r2SCAN meta-GGA gives interstitial H near the interface of amorphous Al2O3 on amorphous In3GaZn2O8 (3.2 Å into the amorphous Al2O3 from interface 1, bonded to 1 O at charge +1, bonded to 2 Al + 1 Zn at charge -1, Fermi level at the VBM of amorphous In3GaZn2O8, against H2 molecules) (remark: one site in one model; not checked against measurements) an E<sub>form</sub>(q = +1) of -1.98 eV and an E<sub>form</sub>(q = 0) of 2.43 eV.
rev-vdW-DF2 gives Sc(MeCp) adsorbed on Al/Sc-terminated Al3Sc(111) (remark: this method missed its lab check) an E<sub>f</sub> [reference phases: Sc(s), CH<sub>4</sub>(g), H<sub>2</sub>(g)] of 3.98 eV.